* Sc6As3TeSe2 [C2/m]: r2SCAN total DOS at the Fermi energy calculated with SOC 0.43 per eV per atom
* tetragonal Ca₂Au₅Al₂ [No. 123]: r2SCAN spectral extent of optical hyperbolicity 0.00 eV, mean imaginary dielectric constant ε₂ due to interband transitions at wavelengths of 800 to 2500 nm 41
* monoclinic MnNiP [No. 11]: r2SCAN nearest-neighbour Ni–P distance 2.22 angstrom, nearest-neighbour Mn–P distance 2.39 angstrom
* tetragonal Ba₂InZrO₆ [No. 123]: r2SCAN ρλ figure of merit along the worst transport axis 31.4 ×10⁻¹⁶ Ω m², degree of spin polarization of the current -94 %
* cubic Sr₆Sn₂NF [No. 225]: r2SCAN+rVV10 volume 28 Å3/atom
* triclinic C₁₈H₂₀O₂ [No. 2]: r2SCAN+rVV10 ΔEf -0.2 eV atom⁻¹
* MgFe2Rh4Al [P4/mmm]: r2SCAN main component Vzz of the EFG tensor at Mg 0.05 ×10²¹ V/m², Mg-site field-gradient asymmetry parameter 0.00, magnitude of e²qQ/h at the Mg site 0.231 MHz, maximum magnesium nuclear quadrupole resonance (NQR) frequency 0.069 MHz, main component Vzz of the EFG tensor at Rh -0.57 ×10²¹ V/m², Rh-site field-gradient asymmetry parameter 0.68
* monoclinic ZrTiCo [No. 11]: r2SCAN density of electronic states at εF 0.82 per eV per atom